Computed values

* Sc2MnRu5Si2 (P4/mbm, no. 127): r²SCAN mean atomic volume 14.8 Å3/atom
* CaHgGa2Br8 (R-3): r²SCAN+rVV10 NN Ga–Br separation 2.26 Å, NN Ca–Br separation 2.90 Å, NN Hg–Br separation 3.81 Å